## tetragonal Cd2HgSe4Sn (I-4, no. 82)
WC results
hole mass (harmonic mean over directions): 0.718 m_e